Calculations on niobium oxide (Nb$_2$O$_5$) (#19) with r2SCAN yield an average atomic basin volume of niobium from Bader analysis of 9.9 Å³ and an average atomic basin volume of oxygen from Bader analysis of 15.9 Å³.

With r2SCAN, we obtain for ordered EuCd$_{0.5}$Zn$_{0.5}$ (#123) an electric field gradient V$_{zz}$ at Zn of 0.30 ×10²¹ V/m², an EFG asymmetry (Zn) of 0.00, a magnitude of the Zn quadrupole coupling constant of 0.873 MHz and a highest Zn NQR frequency of 0.262 MHz.

Calculations on ZrC$_5$H$_5$Br$_3$ (#2) with r2SCAN + SOC yield a r2SCAN band gap with spin-orbit coupling of 2.58 eV.

With r2SCAN+rVV10, we obtain for C$_{10}$H$_{11}$BrN$_3$O$_3$Re (#2) a m$_h$* at 16° from [111] of 10 m₀, a m$_h$* at 20° from [1$\bar{1}$$\bar{1}$] of 14 m₀ and a m$_h$* at 23° from [01$\bar{1}$] of 30 m₀.